a Ga2AgPSe2(001) slab in I-4m2 was studied in r2SCAN+rVV10 (remark: may be polar), where its surface energy equals 1.16 J/m².
Within r2SCAN, a Zr4CN(100) slab in I41md is found to have a surface energy of 2.14 J/m².
Within r2SCAN, an In2Pd2Y(10-1) slab in P21/m is found to have a surface energy of 1.12 J/m².
a TiSBr(001) slab in Pmmn was studied in r2SCAN+rVV10, where its surface energy equals 0.15 J/m².
The (010) surface of Hf2ZrAlN in Cmcm was studied in r2SCAN, where its surface energy equals 2.29 J/m².
an ordered Ga0.5Al0.5N(01-13) slab in P3m1 was studied in r2SCAN, where its surface energy equals 2.73 J/m².
Within r2SCAN+rVV10, a copper(I) azide(310) slab in I41/amd (remark: perhaps lowered by a distortion) is found to have a surface energy of 0.16 J/m².
The (102) surface of Ho2NiIn in P4/mmm (no spin) was studied in r2SCAN, where its surface energy equals 1.04 J/m².